First-principles data

At the r2SCAN+rVV10 level, one Ta atom on free-standing monolayer 1H-MoTe2 with one Mo vacancy (at its deepest site) shows a perpendicular distance from the mid-plane of the sheet of 0.00 Å, a QTAIM charge of Ta of 1.31 e, a Hirshfeld spin moment of Ta of 0.07 Bohr magnetons, a total spin magnetic moment of 1 Bohr magnetons and a shortest tantalum–tellurium distance of 2.75 Å.